formula; case; method; remark; energy change on ligand uptake [eV]
amorphous ZrF4; reaction Zr* + F* + Hacac(g) → Zr(acac)* + HF(g) at a top Zr atom (originally bonded to 6 F), 1.39 nm² cell; ωB97M-V//r²SCAN+rVV10; "not checked against measurements; one site of one small amorphous model"; -0.81
TiO2 (rutile, P4₂/mnm, clean (110) surface); reaction Ti* + H(Me2amd)(g) → Ti(Me2amd)* + H* (on O) (Me2amd = N,N'-dimethylacetamidinate) at a top Ti atom (originally bonded to 5 O), periodic surface cell, 1.15 nm² in area; HSE06-D3(BJ)//r²SCAN+rVV10; "not checked against measurements; sensitive to the slab's thickness"; -2.39
pristine monoclinic HfO2(-111); reaction Hf* + iPrOH(g) → Hf(OiPr)* + H* (on O) at a top Hf atom (originally bonded to 6 O), periodic surface cell, 1.31 nm² in area; HSE06-D3(BJ)//r²SCAN+rVV10; not checked against measurements; -1.93
fluorinated (111) surface of cubic bixbyite In2O3, 3.4 F atoms/nm²; reaction In(CH3)* + F* + CH4(g) → In(CH3)2* + HF(g) at a top In atom (originally bonded to 3 O and 3 F), periodic surface cell, 1.78 nm² in area; ωB97M-V//r²SCAN+rVV10; "not checked against measurements; a state may be metastable"; 3.36
GaF3(01-12) slab at its fivefold-coordinated site; reaction Ga(HCOO)2* + F* + HCOOH(g) → Ga(HCOO)3* + HF(g) at a top Ga atom (originally bonded to 5 F), periodic surface cell, 2.01 nm² in area; r²SCAN+rVV10; "not checked against measurements; a state may be metastable"; 0.29
fluorinated β-Ga2O3(010), with 11.6 F per nm²; reaction Ga* + F* + HCOOH(g) → Ga(HCOO)* + HF(g) at a top Ga atom (originally bonded to 3 F and 2 O), 1.37 nm² cell; HSE06-D3(BJ)//r²SCAN+rVV10; "not checked against measurements; the surface is metastable, as it has a lower form"; -1.03
fluorinated α-Al2O3(0001) with 15.3 F/nm²; reaction Al(NMe2)2* + F* + HNMe2(g) → Al(NMe2)3* + HF(g) at a top Al atom (originally bonded to 3 O and 3 F), periodic surface cell, 1.37 nm² in area; rev-vdW-DF2//r²SCAN+rVV10; "not checked against measurements; a state may be metastable; the last uptake includes an O atom's return to its site"; 1.96
(01-12) facet of InF3; reaction In(CH3)2* + F* + CH4(g) → In(CH3)3* + HF(g) at a top In atom (originally bonded to 6 F), periodic surface cell, 1.17 nm² in area; HSE06-D3(BJ)//r²SCAN+rVV10; "not checked against measurements; a state may be metastable"; 1.88
(100) facet of HfF4; reaction Hf(C2H5)2* + F* + C2H6(g) → Hf(C2H5)3* + HF(g) at a top Hf atom (originally bonded to 6 F), periodic surface cell, 1.52 nm² in area; r²SCAN+rVV10; not checked against measurements; 3.03
LiF(100); reaction Li* + CH3CN(g) → Li(CH3CN)* at a top Li atom (originally bonded to 5 F), 1.18 nm² cell; ωB97M-V//r²SCAN+rVV10; not checked against measurements; -0.32
AlOF in amorphous form; reaction Al* + F* + C2H6(g) → Al(C2H5)* + HF(g) at a top Al atom (originally bonded to 4 F and 2 O), restructured surface, 1.39 nm² supercell; ωB97M-V//r²SCAN+rVV10; "not checked against measurements; one site of one small amorphous model"; 2.09
(001) facet of SnF4; reaction Sn(SCH3)2* + F* + CH3SH(g) → Sn(SCH3)3* + HF(g) at a top Sn atom (originally bonded to 6 F), periodic surface cell, 1.65 nm² in area; ωB97M-V//r²SCAN+rVV10; "not checked against measurements; a state may be metastable"; 0.32